DFT results

| crystal | symmetry | theory | calculated E_g^KS(rutile phase) − E_g^KS(initial phase) [eV] | (V_rutile − V_initial)/V_initial [%] |
|---|---|---|---|---|
| cubic calcium chloride | Fm-3m, #225 | the relaxation of a second structure type (r2SCAN) | 0.56 | 13.6 |
| cubic cesium oxide | Fm-3m, #225 | the relaxation of a second structure type (r2SCAN) | -1.71 | 14.0 |
| fluorite CdF2 | Fm-3m | the relaxation of a second structure type (r2SCAN) | -0.22 | 17.0 |